one W atom on a free-standing 1H-WS2 sheet with an O impurity on one S site of the upper surface, in its most strongly bound position by r²SCAN+rVV10 (remark: a lower state that displaces an atom of the sheet isn't counted) -> z − z_mid, with z_mid the mid-plane of the sheet -1.58 Å, net atomic charge of W from Bader analysis 1.09 e, Hirshfeld spin moment of W 0.00 μB, total spin magnetic moment 0 μB, shortest W-W distance 2.25 Å, nearest-neighbour W–S distance 2.27 Å
gaseous PtCl2(CO)2⁺, doublet, cation of: dicarbonyldichloroplatinum by ωB97X-D3(BJ) -> zero-point energy 0.536 eV, lowest harmonic vibrational wavenumber 70 cm^-1, ω_max (harmonic) 2378 cm^-1
pair of neutral Sn and Os atoms in vacuum, lowest-energy state found, classical scattering from the repulsive branch, as a function of c.m. collision energy by scalar-relativistic LDA (remark: not checked against measurements) -> momentum-transport cross section for collisions at 100 eV 5.48 Å², momentum-transport cross section for collisions at 300 eV 3.62 Å², momentum-transport cross section for collisions at 1000 eV 2.10 Å², momentum-transport cross section for collisions at 3000 eV 1.19 Å²
the reaction Si(CH3)2(OH)* → Si(CH3)2* + OH* on W(110) by harmonic transition-state theory on r²SCAN+rVV10//rev-vdW-DF2 (remark: the same calculation in rev-vdW-DF2 missed its lab check on barriers) -> log10 of the rate constant of the forward reaction in s⁻¹ at 200 °C 6.1, log10 of the rate constant of the forward reaction in s⁻¹ at 300 °C 7.4, log10 of the rate constant of the forward reaction in s⁻¹ at 400 °C 8.3, lg(k_rev/s⁻¹) at 300 °C, site-normalised, unit coverages 5.1
gas-phase dissociative electron attachment e⁻ + ZnH(OiPr) → Zn(OiPr)⁻ + H by CCSD(T)//ωB97X-D3(BJ) (remark: not checked against measurements) -> thermochemical reaction threshold ΔE(0 K) 1.72 eV
Ir4Ba3Ge16 (I4/mmm, tetragonal), crystal structure from r2SCAN by PBEsol + Boltzmann transport with a constant mean free path (remark: the same calculation in r2SCAN missed its lab check; a component's sign depends on the scattering that is assumed) -> weak-field ordinary Hall coefficient at 295 K with the magnetic field along the a axis 1.61 ×10⁻¹⁰ m³/C, ordinary Hall resistivity per unit field ρH/B at 295 K for weak B along c (negative for electron-like conduction) -0.752 ×10⁻¹⁰ m³/C, ordinary RH at 295 K (low-field limit, directional average, negative if electron-like) 0.826 ×10⁻¹⁰ m³/C
α-quartz SiO2, (As_Si–O_i) defect complex, charge 0, spin 1/2, about C1 symmetry, nucleus: Si with 4 O at 1.61 to 1.62 Å, 3.02 Å from the atom with the most spin by PBEsol on HSE06 geometries (remark: the isotropic part lacks core polarization) -> ²⁹Si Fermi contact term 0.16 MHz, A_dip(²⁹Si) (A∥ = A_iso + 2A_dip) -0.41 MHz
S substituting for Sc at the coincidence interface of Al3Sc(111) with O-terminated α-quartz SiO2(0001), substituting for Sc 1.2 Å from the interface plane, one solute atom per 0.87 nm², matched at 3:4 surface cells, rotated by 30°, SiO2 strained by 1.7% and 1.7% by r2SCAN (remark: not checked against measurements; an idealized interface, with no sites tried inside the SiO2; the partner has distorted; a lower structure may exist; the solute relaxes over 1 Å off that site) -> segregation energy E_seg (zero: solute substituting in bulk Al3Sc, negative: bound) -3.11 eV
amorphous indium zinc oxide with an atomic In:Zn ratio of 5:1, O atom (bonded to 4 In; 2.88 Å from the defect) at an O vacancy holding one H (charge +1; as H on metal; the missing O was bonded to 4 In; nearest metals In at 2.0 Å, In at 2.2 Å, In at 2.8 Å, In at 3.0 Å and In at 3.6 Å) by r2SCAN (remark: not checked against measurements; a learned potential made the glass; without the cell's charged background, about 0.2 eV higher per unit of positive charge; with the core hole its sign may differ) -> initial-state oxygen 1s core-electron binding energy minus its mean value in the film without defects 0.38 eV, defect-induced initial-state shift in the O 1s binding energy of the same atom -0.01 eV
bare rutile SnO2(110), reaction HfCl4 → HfCl3* + Cl* (dissociative adsorption), 1.29 nm² supercell by transition-state theory on rev-vdW-DF2//r²SCAN+rVV10 (remark: r2SCAN+rVV10 missed its lab check on barriers; sensitive to the slab's thickness; the saddle may be that of another motion) -> log₁₀ of the first-order rate constant for reaction from the adsorbed state, in s⁻¹, at 100 °C 8.1, log₁₀ of the first-order rate constant for reaction from the adsorbed state, in s⁻¹, at 200 °C 9.2, log₁₀ of the first-order rate constant for reaction from the adsorbed state, in s⁻¹, at 300 °C 9.9, log₁₀ of the first-order rate constant for reaction from the adsorbed state, in s⁻¹, at 400 °C 10.4
gaseous AsHI⁺, singlet, cation of: hydridoiodoarsenic by ωB97X-D3(BJ) -> zero-point energy 0.208 eV
ZrO2 in the tetragonal P42/nmc structure with Sc replacing 3.12% of the cations and F replacing 1.56% of the anions, σ = 0, single SQS configuration, Zr31ScO63F by r²SCAN+rVV10 (remark: not checked against measurements) -> smallest of the three pseudocubic lattice parameters 5.082 Å, bpc (apc ≤ bpc ≤ cpc) 5.082 Å, longest cell edge in the pseudocubic setting 5.200 Å